Simulation summary

Calculations on BiO$_{4}$N in Pcca with r2SCAN+rVV10 yield a constant-volume specific heat (Cv, 298 K) of 0.359 kJ/(kg K).